First-principles data

| Crystal | Case | Method | Remark | pre-modification mean ICOHP of the Si-Si back bonds that survive, at surface Si that becomes bonded to 1 added H [eV] | ⟨ICOHP⟩ of intact Si–Si backbonds, after modification, surface Si with 1 added H [eV] |
|---|---|---|---|---|---|
| HF-covered Si(111):H (one H atop each top-layer Si atom, 1.7 adsorbed HF per nm²) | 1.15 nm² cell | r²SCAN+rVV10 | a rebuilt layer, which a real surface needn't reach; from a provisional projection | -5.55 | -5.66 |